## ordered Hf₀.₇₅Ti₀.₂₅S₂ [P3̄m1, trigonal]
rev-vdW-DF2 results
formation enthalpy: -1.74 eV/atom

## ScGaO₃ [C2/m, monoclinic]
PBE results
lowest optical-branch frequency at the BZ center (negative for an imaginary mode): 91.72 cm⁻¹

## Ga3PAsSb [P3m1], neutral As-on-Ga antisite (next to 3 P and 1 Sb), 24-atom cell, from the pure elements
LDA results
energy of formation: 1.84 eV

## Mg₂Ag, thin film exposing the (001) face, thickness ≈ 10 Å
r2SCAN results
work function Φ: 3.42 eV

## TaNbW₂S₇O [Cm, monoclinic]
PET-MAD-S 1.6 (machine-learned potential) results
V/N: 18.3 Å³/atom

## InGaS2 [P63mc], sheet, 2 layers
LDA results
calculated smallest valence-to-conduction band gap at the same k-point: 1.338 eV

## YVS6 [Pm], sheet, 1 layer
rev-vdW-DF2 results
remark: doubtful
work function Φ: 6.00 eV

## ScTaMnCo [P4mm, tetragonal], (110) face, 10.8 Å slab
PBE results
remark: doubtful
electronic DOS in a window of about ±0.2 eV centered on the Fermi energy: 1.089 states/eV per atom